DFT results

In2AlGaNAs3 (space group R3m) by MACE-MPA-0 (machine-learned potential) → formation enthalpy -0.10 eV per atom
HfSiC2 (space group P3m1) by revTPSS (remark: doubtful: it includes the strain energy of another functional's geometry) → formation enthalpy -0.18 eV per atom
TaMnC (space group I-4m2) by r2SCAN (remark: not the ground state; doubtful: it includes the strain energy of another functional's geometry) → formation enthalpy -0.15 eV per atom
RhPtGa2 (space group P4/mmm) by SevenNet-l3i5 (machine-learned potential) → formation enthalpy -0.59 eV per atom
PbCdTe2 (space group Cm) by PBEsol → formation enthalpy -0.31 eV per atom
413 MAX phase Ti4AlN3 by PBE → formation enthalpy -1.48 eV per atom
CoGe (cobalt monogermanide) (space group P63/mmc) by LDA → formation enthalpy 0.28 eV per atom
IrPdNi2Ge4 (space group Pm) by rSCAN (remark: doubtful: it includes the strain energy of another functional's geometry) → formation enthalpy -0.32 eV per atom